compound; symmetry; theory; remark; energy per atom referenced to the P-31m structure [meV/atom]
Fe2N; P-3m1; WC; doubtful: it includes the strain energy of another functional's geometry; 134.8